r²SCAN + a Boltzmann size-effect model predicts that Al$_6$Re in Cmcm (monocrystalline with (001) top facet, current flow along [110], zero surface specularity) (remark: not checked against measurements; its bulk resistivity comes from a calculation that missed its lab check) has a ρ$_{film}$ (5 nm, 295 K) of 121 μΩ-cm, a ρ$_{film}$ (10 nm, 295 K) of 91.9 μΩ-cm and a ρ$_{film}$ (20 nm, 295 K) of 77.6 μΩ-cm.
r²SCAN + a Boltzmann size-effect model predicts that ZrIr in Cmcm ((010) top surface, current in that plane and perpendicular to [100], single crystal with fully diffuse surfaces) (remark: not checked against measurements; its bulk resistivity comes from a calculation that missed its lab check) has a ρ$_{film}$ (5 nm, 295 K) of 26.3 μΩ-cm, a ρ$_{film}$ (10 nm, 295 K) of 21.0 μΩ-cm and a ρ$_{film}$ (20 nm, 295 K) of 17.8 μΩ-cm.
r²SCAN + a Boltzmann size-effect model predicts that tetragonal Mo5Si3 in I4/mcm ((100) top surface, current in that plane and perpendicular to [001], single crystal with fully diffuse surfaces) (remark: not checked against measurements; its bulk resistivity comes from a calculation that missed its lab check) has a ρ$_{film}$ (5 nm, 295 K) of 60.6 μΩ-cm, a ρ$_{film}$ (10 nm, 295 K) of 49.6 μΩ-cm and a ρ$_{film}$ (20 nm, 295 K) of 44.2 μΩ-cm.
r²SCAN + a Boltzmann size-effect model predicts that ZrSi2 in Cmcm ((011) top surface, current in that plane and perpendicular to [100], single crystal with fully diffuse surfaces) (remark: not checked against measurements; its bulk resistivity comes from a calculation that missed its lab check) has a ρ$_{film}$ (5 nm, 295 K) of 76.0 μΩ-cm, a ρ$_{film}$ (10 nm, 295 K) of 55.3 μΩ-cm and a ρ$_{film}$ (20 nm, 295 K) of 43.9 μΩ-cm.
r²SCAN + a Boltzmann size-effect model predicts that MgAl2 in I41/amd ((111) top surface, current in that plane and perpendicular to [1-10], single crystal with fully diffuse surfaces) (remark: not checked against measurements; its bulk resistivity comes from a calculation that missed its lab check) has a ρ$_{film}$ (5 nm, 295 K) of 15.7 μΩ-cm, a ρ$_{film}$ (10 nm, 295 K) of 11.1 μΩ-cm and a ρ$_{film}$ (20 nm, 295 K) of 8.65 μΩ-cm.
r²SCAN + a Boltzmann size-effect model gives V$_3$B$_4$ in Immm (single-crystalline, (100) top surface, in-plane current with I ⟂ [010], specularity parameter p = 0 at all surfaces) (remark: not checked against measurements; its bulk resistivity comes from a calculation that missed its lab check) a ρ$_{film}$ (5 nm, 295 K) of 20.7 μΩ-cm, a ρ$_{film}$ (10 nm, 295 K) of 15.6 μΩ-cm and a ρ$_{film}$ (20 nm, 295 K) of 12.9 μΩ-cm.
r²SCAN + a Boltzmann size-effect model predicts that Ti$_2$AlC MAX phase (single-crystalline, (10-10) top surface, in-plane current with I ⟂ [-12-10], specularity parameter p = 0 at all surfaces) (remark: not checked against measurements; its bulk resistivity comes from a calculation that missed its lab check) has a ρ$_{film}$ (5 nm, 295 K) of 59.9 μΩ-cm, a ρ$_{film}$ (10 nm, 295 K) of 48.0 μΩ-cm and a ρ$_{film}$ (20 nm, 295 K) of 40.6 μΩ-cm.
r²SCAN + a Boltzmann size-effect model gives ε-Cu$_3$Sn in Pmmn (averaged over orientations, grain-boundary-free, specularity parameter 0, a shorter than b) (remark: not checked against measurements; its bulk resistivity comes from a calculation that missed its lab check) a ρ$_{film}$ (5 nm, 295 K) of 15.1 μΩ-cm, a ρ$_{film}$ (10 nm, 295 K) of 10.8 μΩ-cm, a ρ$_{film}$ (20 nm, 295 K) of 8.48 μΩ-cm and a ρ$_{film}$ (50 nm, 295 K) of 7.02 μΩ-cm.
r²SCAN + a Boltzmann size-effect model gives LiPtGa$_2$ in Fm-3m (monocrystalline with (001) top facet, current flow along [110], zero surface specularity) (remark: not checked against measurements; its bulk resistivity comes from a calculation that missed its lab check) a ρ$_{film}$ (5 nm, 295 K) of 21.7 μΩ-cm, a ρ$_{film}$ (10 nm, 295 K) of 16.4 μΩ-cm and a ρ$_{film}$ (20 nm, 295 K) of 13.4 μΩ-cm.
r²SCAN + a Boltzmann size-effect model predicts that SrCu$_2$Ga in R-3m (single-crystalline, (10-11) top surface, in-plane current with I ⟂ [-12-10], specularity parameter p = 0 at all surfaces) (remark: not checked against measurements; its bulk resistivity comes from a calculation that missed its lab check) has a ρ$_{film}$ (5 nm, 295 K) of 138 μΩ-cm, a ρ$_{film}$ (10 nm, 295 K) of 111 μΩ-cm and a ρ$_{film}$ (20 nm, 295 K) of 94.4 μΩ-cm.
r²SCAN + a Boltzmann size-effect model predicts that Pt$_7$Cu in Fm-3m (single-crystalline, (001) top surface, in-plane current with I ⟂ [110], specularity parameter p = 0 at all surfaces) (remark: not checked against measurements; its bulk resistivity comes from a calculation that missed its lab check) has a ρ$_{film}$ (5 nm, 295 K) of 15.2 μΩ-cm, a ρ$_{film}$ (10 nm, 295 K) of 12.7 μΩ-cm and a ρ$_{film}$ (20 nm, 295 K) of 11.2 μΩ-cm.
r²SCAN + a Boltzmann size-effect model gives Nb2B3 in Cmcm ((010) top surface, current in that plane and perpendicular to [001], single crystal with fully diffuse surfaces) (remark: not checked against measurements; its bulk resistivity comes from a calculation that missed its lab check) a ρ$_{film}$ (5 nm, 295 K) of 20.0 μΩ-cm, a ρ$_{film}$ (10 nm, 295 K) of 15.9 μΩ-cm and a ρ$_{film}$ (20 nm, 295 K) of 13.7 μΩ-cm.